Simulation summary

| Crystal | Symmetry | Method | Result |
|---|---|---|---|
| chromium trioxide | Ama2 | r²SCAN+rVV10 | EFG tensor eigenvalue V_zz for Cr -3.10 ×10²¹ V/m²; asymmetry parameter of the electric field gradient at Cr 0.02; size of the Cr NMR quadrupolar coupling C_Q 11.2 MHz; max. NQR freq. (Cr) 5.62 MHz |
| La6In5Ga | Cmmm | DFT (r2SCAN) | EFG tensor eigenvalue V_zz for Ga 0.54 ×10²¹ V/m²; asymmetry parameter of the electric field gradient at Ga 0.06; size of the Ga NMR quadrupolar coupling C_Q 2.24 MHz; max. NQR freq. (Ga) 1.12 MHz |
| C19H30I2N5Rh | P1 | r²SCAN+rVV10 | EFG tensor eigenvalue V_zz for Rh -7.25 ×10²¹ V/m²; asymmetry parameter of the electric field gradient at Rh 0.24 |
| Ag2CuHF6 | Pmn21 | r²SCAN+U | EFG tensor eigenvalue V_zz for H 1.99 ×10²¹ V/m²; asymmetry parameter of the electric field gradient at H 0.06; size of the H NMR quadrupolar coupling C_Q 0.137 MHz; max. NQR freq. (H) 0.105 MHz |
| FrBiS2 | R-3m | r²SCAN+rVV10 | EFG tensor eigenvalue V_zz for S -1.72 ×10²¹ V/m²; asymmetry parameter of the electric field gradient at S 0.00; size of the S NMR quadrupolar coupling C_Q 2.89 MHz; max. NQR freq. (S) 1.44 MHz |
| Eu2(CN2)F2 | P-3m1 | DFT (r2SCAN) | EFG tensor eigenvalue V_zz for N 1.43 ×10²¹ V/m²; asymmetry parameter of the electric field gradient at N 0.00; size of the N NMR quadrupolar coupling C_Q 0.707 MHz; max. NQR freq. (N) 0.530 MHz; EFG tensor eigenvalue V_zz for F -0.052 ×10²¹ V/m²; asymmetry parameter of the electric field gradient at F 0.00 |
| CaPt4Ga2Al | R-3m | DFT (r2SCAN) | EFG tensor eigenvalue V_zz for Ca -0.54 ×10²¹ V/m²; asymmetry parameter of the electric field gradient at Ca 0.00; size of the Ca NMR quadrupolar coupling C_Q 0.532 MHz; max. NQR freq. (Ca) 0.114 MHz; EFG tensor eigenvalue V_zz for Ga 11.1 ×10²¹ V/m²; asymmetry parameter of the electric field gradient at Ga 0.00 |
| RbTlPbF4 | I4mm | DFT (r2SCAN) | EFG tensor eigenvalue V_zz for Pb -3.61 ×10²¹ V/m²; asymmetry parameter of the electric field gradient at Pb 0.00 |
| Pb2NiTeO6 | Fm-3m | r²SCAN+U | EFG tensor eigenvalue V_zz for Pb -0.099 ×10²¹ V/m²; asymmetry parameter of the electric field gradient at Pb 0.00; EFG tensor eigenvalue V_zz for Ni -0.112 ×10²¹ V/m²; asymmetry parameter of the electric field gradient at Ni 0.00; size of the Ni NMR quadrupolar coupling C_Q 0.439 MHz; max. NQR freq. (Ni) 0.220 MHz |
| Cs5AcO4 | C2/m | r²SCAN+rVV10 | EFG tensor eigenvalue V_zz for Ac 27.9 ×10²¹ V/m²; asymmetry parameter of the electric field gradient at Ac 0.44 |
| LuPtAl | Pnma | DFT (r2SCAN) | EFG tensor eigenvalue V_zz for Lu 12.4 ×10²¹ V/m²; asymmetry parameter of the electric field gradient at Lu 0.01; size of the Lu NMR quadrupolar coupling C_Q 1045 MHz; max. NQR freq. (Lu) 224 MHz; EFG tensor eigenvalue V_zz for Al -1.22 ×10²¹ V/m²; asymmetry parameter of the electric field gradient at Al 0.93 |
| K3In3SnS8 | R-3m | r²SCAN+rVV10 | EFG tensor eigenvalue V_zz for K -2.39 ×10²¹ V/m²; asymmetry parameter of the electric field gradient at K 0.48; size of the K NMR quadrupolar coupling C_Q 3.48 MHz; max. NQR freq. (K) 1.80 MHz; EFG tensor eigenvalue V_zz for In 1.92 ×10²¹ V/m²; asymmetry parameter of the electric field gradient at In 0.48 |